DFT results

Calculations on titanium orthosilicate (space group #20) with rigid-ion Morse (force field) (remark: without LO-TO splitting) yield a highest zone-center phonon frequency of 1057 cm⁻¹. With EAM (force field), we obtain for Al<sub>3</sub>CuPt (space group #156) ((0001)-plane biaxial strain: +2%) (remark: without LO-TO splitting) a highest zone-center phonon frequency of 312 cm⁻¹. Calculations on La2GeCl2 (space group R-3m) with MACE-MPA-0+D3(BJ) (machine-learned potential) (remark: without LO-TO splitting) yield a highest zone-center phonon frequency of 214 cm⁻¹. With PBEsol, we obtain for AlGa<sub>2</sub>AsSb<sub>2</sub> (space group #156) (remark: without LO-TO splitting) a highest zone-center phonon frequency of 352 cm⁻¹. With PBEsol, we obtain for ZnCd<sub>2</sub>Te<sub>3</sub> (space group #44) ((010)-plane biaxial strain: -3%) (remark: without LO-TO splitting) a highest zone-center phonon frequency of 185 cm⁻¹. With PBE, we obtain for ω-tantalum metal (remark: without LO-TO splitting) a highest zone-center phonon frequency of 147 cm⁻¹. With PBE, we obtain for zinc silicon nitride (space group #160) (remark: without LO-TO splitting) a highest zone-center phonon frequency of 985 cm⁻¹. Calculations on TaLi<sub>2</sub>SbO<sub>6</sub> (space group #83) with MACE-MPA-0 (machine-learned potential) (remark: without LO-TO splitting) yield a highest zone-center phonon frequency of 823 cm⁻¹. Calculations on AlGaPSb (space group #25) with r²SCAN+D3(BJ) (remark: without LO-TO splitting) yield a highest zone-center phonon frequency of 407 cm⁻¹. Calculations on Ca<sub>8</sub>CdMgSe<sub>10</sub> (space group #156) with MACE-MPA-0 (machine-learned potential) (remark: without LO-TO splitting) yield a highest zone-center phonon frequency of 234 cm⁻¹. Calculations on NbTa<sub>3</sub>C<sub>4</sub> (space group #25) with PET-OMat-S (machine-learned potential) (remark: without LO-TO splitting) yield a highest zone-center phonon frequency of 663 cm⁻¹. Calculations on HgZnSeTe (space group #25) (+1% equibiaxial strain in (100), other strain components zero) with Stillinger-Weber (force field) (remark: without LO-TO splitting) yield a highest zone-center phonon frequency of 298 cm⁻¹.